Computed values

r²SCAN+rVV10 gives the etch step *Al + *NH2 + HF(g) + HF(g) → *Al-F + HF(g) + NH3(g) (HF turning NH2 into NH3, with a second HF as the proton's relay) on (10$\bar{1}$0) surface of AlN with one NH$_2$ bonded to each outermost aluminum atom and one H to each outermost nitrogen atom (0.93 nm² cell) (remark: the saddle covers only a later part of the step; charges from the smooth valence density) a QTAIM charge of the reacting Al atom in the transition state of 2.42 e and a QTAIM charge of the reacting N atom in the transition state of -1.49 e. r²SCAN+rVV10 gives the reaction [C4H7O2]* + MoCl5 → Cl* + [C4H7O2]MoCl4* at a full inhibitor layer of butanoic acid (bound by nPrCOOH + OH* → C4H7O2* + H2O; 4.5 per nm²), less one molecule per cell, on amorphous Al$_2$O$_3$ with 7.2 OH/nm² (1.11 nm² cell) (remark: an unconfirmed saddle; one patch of a glass that a learned potential made; the reference layer relaxed to a lower form; the slab has a lower form) a q$_{Bader}$ of the reacting Al atom at the transition state of 2.59 e, a q$_{Bader}$ of the reacting O atom at the transition state of -1.30 e, a q$_{Bader}$ of the reacting Mo atom at the transition state of 2.07 e and a q$_{Bader}$ of the reacting Cl atom at the transition state of -0.77 e.